Calculated properties

Ta5W4Al (space group P4/mmm, no. 123) by r²SCAN -> rigidity modulus 84.0 GPa, elastic modulus (E) 225 GPa, Poisson coefficient 0.34, D_calc 16.5 g/cm³, inverse volume compressibility 233 GPa, universal anisotropy 0.07
IrZn3 (space group Pmmn, no. 59) by r²SCAN -> rigidity modulus 47.5 GPa, elastic modulus (E) 129 GPa, Poisson coefficient 0.36, D_calc 11.8 g/cm³, inverse volume compressibility 154 GPa, universal anisotropy 1.0
MnAl2TeO8 (space group Cmmm) by r2SCAN+U -> rigidity modulus 138 GPa, elastic modulus (E) 342 GPa, Poisson coefficient 0.24, D_calc 5.25 g/cm³, inverse volume compressibility 212 GPa, universal anisotropy 1.3
La2ScCrS6 (space group P21/c, no. 14) by r²SCAN -> rigidity modulus 40.9 GPa, elastic modulus (E) 105 GPa, Poisson coefficient 0.29, D_calc 4.35 g/cm³, inverse volume compressibility 82.3 GPa, universal anisotropy 0.39